Simulation summary

r2SCAN with HSE06 band edges gives the Cu<sub>2</sub>As/Ga<sub>2</sub>AsP(001) interface (remark: this method failed its lab check) an electron barrier height of 1.25 eV and a hole barrier height of 0.56 eV. r2SCAN+rVV10 with HSE06 band edges predicts that the cadmium(0001)–boron phosphide (110) (zinc blende type) interface has an electron barrier height of 1.34 eV. r2SCAN+rVV10 with HSE06 band edges predicts that tungsten ditelluride (001)/hafnium germanate (112) (remark: this method failed a lab check: a barrier's change between two metals on one substrate) has an electron barrier height of 2.92 eV and a hole barrier height of 3.32 eV. r2SCAN with HSE06 band edges gives the CuZn/silicon(110) interface (remark: this method failed its lab check) an electron barrier height of 0.69 eV and a hole barrier height of 0.43 eV.